First-principles data

## Rb<sub>4</sub>TlBr<sub>5</sub> (space group I4, #79)
HSE06 results
volume per atom: 41.6 Å³ per atom

## ordered Mg<sub>0.25</sub>Cd<sub>0.75</sub>Se (space group R3m, #160)
DD-RSH-CAM results
computed smallest valence-to-conduction band gap at the same k-point: 2.306 eV

## CdZn<sub>3</sub>Hg<sub>2</sub>S<sub>5</sub>Se (space group Cm, #8), +3.6% biaxial strain in the (001) plane, other dimensions held
PET-MAD-S 1.6+D3(BJ) (machine-learned potential) results
lowest ω<sub>opt</sub>(Γ) (< 0 if imaginary): 16.82 cm⁻¹

## In<sub>3</sub>AlSbAs<sub>3</sub> (space group Amm2, #38)
optPBE-vdW results
lowest ω<sub>opt</sub>(Γ) (< 0 if imaginary): 38.42 cm⁻¹

## LiAgSc<sub>2</sub>Se<sub>3</sub>Te (space group P1, #1)
N12 results
remark: doubtful: it includes the strain energy of another functional's geometry
heat of formation: -0.96 eV/atom

## MnWF6 (space group R-3)
PBEsol results
net magnetization: 0.38 μ_B/atom

## Cs<sub>2</sub>HfBr<sub>2</sub>I<sub>4</sub> (space group C2/m, #12), on the lattice of Tl2HfBr2I4
HSE06 results
average distance from each atom to its closest neighbor: 2.979 Å
average of the 5 shortest interatomic distances from the Cs site: 3.933 Å

## GaIn<sub>3</sub>As<sub>2</sub>PSb (space group Cm, #8)
PET-OMat-S (machine-learned potential) results
lowest ω<sub>opt</sub>(Γ) (< 0 if imaginary): 49.42 cm⁻¹

## CdCl<sub>3</sub> (space group C2, #5)
HSE06 results
volume per atom: 36.8 Å³ per atom

## MgCdCu (space group P4/nmm, #129)
r2SCAN results
c-axis resistivity–mean free path product: 10.91 10⁻¹⁶ Ω m²

## Ca<sub>2</sub>Au<sub>2</sub>PSb (space group P3m1, #156), at 4 GPa
r2SCAN results
remark: without LO-TO splitting
highest-frequency Γ mode without LO–TO splitting: 229 cm⁻¹

## BeHgZnSe<sub>3</sub> (space group Imm2, #44)
HSE06 results
volumetric mass density: 6.207 g/cc
average distance from each atom to its closest neighbor: 2.404 Å
a-axis length: 3.954 Å
b lattice parameter: 3.962 Å
unit-cell parameter c: 17.48 Å
Se-site bond distance averaged over the first neighbor shell: 2.430 Å

## ordered Sn<sub>0.375</sub>Si<sub>0.125</sub>Ge<sub>0.5</sub> (space group Cm, #8), at 0.5 GPa
r2SCAN results
distance from Ge to its farthest first-shell neighbor: 2.650 Å
volumetric change: -0.847 %

## Ag3ScIn2Te6 (space group C2)
SevenNet-0 (machine-learned potential) results
lowest ω<sub>opt</sub>(Γ) (< 0 if imaginary): 30.04 cm⁻¹

## InMnVF<sub>6</sub> (space group P312, #149)
LDA+U results
net magnetization: 0.78 μ_B/atom

## InAlPSb (space group Cm)
LDA results
heat of formation: -0.21 eV/atom

## NbTa2 (space group Fd-3m)
PBEsol results
electron-phonon resistivity at 300 K: 62.4 μΩ-cm

## Na<sub>3</sub>PTe<sub>4</sub> (space group I-43m, #217)
SevenNet-l3i5 (machine-learned potential) results
arithmetic mean of the Voigt and Reuss shear moduli: 2.85 GPa
E<sub>VRH</sub>: 8.09 GPa
elastic tensor component C<sub>11</sub>: 24.02 GPa
elastic tensor component C<sub>12</sub>: 13.43 GPa
elastic tensor component C<sub>44</sub>: 1.83 GPa
polycrystalline Poisson's ratio ν (Hill average): 0.420

## VPd<sub>2</sub>Zn (space group Cmmm, #65)
HSE06 results
DOS within ~0.4 eV of E<sub>F</sub>: 0.439 states/eV per atom

## Hf<sub>3</sub>TaN<sub>4</sub> (space group P-6m2, #187)
r2SCAN results
DOS within ~0.2 eV of E<sub>F</sub>: 0.332 states/eV per atom

## TaPd2P2 (space group P-3m1), on the lattice of ZrPd2P2
r2SCAN+rVV10 results
computed band-gap energy: 0.00 eV

## K4H2ClBr (space group P2/m), at 2 GPa
PBEsol results
volume per atom: 24.8 Å³ per atom

## γ′-Fe<sub>3</sub>PtN
PBEsol results
volume per atom: 10.9 Å³ per atom

## Ag<sub>2</sub>Sb<sub>2</sub>SeS<sub>5</sub> (space group Cm, #8)
HSE06 results
computed band-gap energy: 0.00 eV